Calculated properties

At the HISS level, a near-interface O vacancy in the nitrided SiO2/4H-SiC system on the polar (0001) and (000-1) faces (5.4 Å into the amorphous SiO2 film, measured from interface 2 (C-polar (000-1) surface of 4H-SiC in contact with nitrided SiO2), site with 2-fold coordination to Si) (remark: one site in one model; the carrier is trapped on other atoms nearby; its rebonding leaves an atom further out short of a bond; the same calculation in HSE06 missed its lab check) shows a transition level above valence band of 4H-SiC (+1/0) of 2.12 eV.